First-principles data

With ωB97M-V/SMD//B3LYP-D4, we obtain for the aqueous cleavage of the Zr-O bond of ZrF3-OSi(OH)3 (a cluster model of a silicate of Zr) by acid hydrolysis with H3O⁺ (3 further explicit waters, etchant at 1 mol/L, hydrolysis) (remark: this method missed its lab check; B3LYP-D4 and ωB97M-V disagree, so the saddle may be misplaced; the metal has fewer neighbors than in many solids, so may react far more easily than its film; the metal may hold too few waters; ωB97M-V's barriers on metals are below measured ones; forms with a further bridge, which can be much lower, were left out) a free energy of activation ΔG_act (25 °C, max. rise from reactants or any prior minimum) of 4.6 kJ/mol and a base-10 logarithm of the per-bond Eyring rate in s⁻¹ at 25 °C and an etchant concentration of 1 mol L⁻¹ of 12.0.
With r²SCAN+rVV10, we obtain for the band of the rock of CH3 bonded to N (the 2nd highest in wavenumber of 3 such; 3 modes per cell) at the reacting site after the step O-H* + Hf(NMe2)4 → O-Hf(NMe2)3* + HNMe2 on Si₀.₅Ge₀.₅(100) with OH at each dimer's Si site and H at its Ge site, arranged on alternate sides of the dimer row (1.2 nm² cell) (remark: one random arrangement of the alloy; the product may have lower forms) a harmonic wave number of the lowest-energy mode in the band of 1146 cm⁻¹ and a max. harmonic freq. in the band of 1151 cm⁻¹.
With DD-r²SCAN + one-dimensional multiphonon theory with HSE06 coupling, we obtain for a scandium vacancy (V_Sc) in cubic scandia (No. 206) (on the Sc site with 6 O neighbours at a mean 2.12 Å, net spin 1 μB at charge 0 and 0 μB at charge -1) (remark: one charge is never the lowest (negative U); from an extrapolated curve; such values missed their lab check badly, and real capture can be far faster) a hole capture cross-section σp at 300 K via direct multiphonon emission, defect charge q = -1 before capture of 1.9e-15 cm².
Calculations on the reaction Si-O + NH3 → Si-NH2 + H-O of one molecule with one Si-O bond in non-crystalline ZrSiO₄ (at one 1.64 Å bond picked for a low transition state, with the attacked Si bonded to 4 O, and the leaving O to 1 Si and 2 Zr at angles of 100° and 137° to the bond) with transition-state theory on r²SCAN+rVV10 (remark: not checked against measurements; a learned potential made the glass; other bonds change too; the search is unsure in glasses with a metal; includes the molecule's move from another atom, where it may react more easily; no tunnelling or back reaction) yield an intrinsic rate constant at 400 °C with the molecule in place at the bond (log10 of the value in s⁻¹) of 4.3 and an intrinsic rate constant at 900 °C with the molecule in place at the bond (log10 of the value in s⁻¹) of 7.7.